Simulation summary

formula  case  functional  remark  result
isolated slab with 5 metal-atom layers built from bulk ferroelectric Pca21 Hf₀.₅Zr₀.₅O₂ in the (001) orientation  polar axis c, Hf and Zr in alternate planes, bare, faces named by its polarization as cut  r2SCAN+rVV10  not checked against measurements; the film left that phase as it relaxed, and what it became depends on the search  surface excess energy per unit area relative to the parent crystal, averaged over both sides 1.903 J/m^2; energy with respect to the bulk monoclinic (P21/c) phase 667.4 meV per cation; difference in vacuum energy level, positively poled face minus negatively poled face 0.05 eV
Cl substituting for Ti at the (131) twin boundary in C54 TiSi2  substituting for Ti 0.9 Å from the boundary plane, one solute atom per 0.73 nm², with a the shortest axis and c the longest  r2SCAN  not checked against measurements; the solute relaxes over 1 Å off that site  segregation energy relative to a substitutional site in bulk TiSi₂ (negative = favorable segregation) -0.41 eV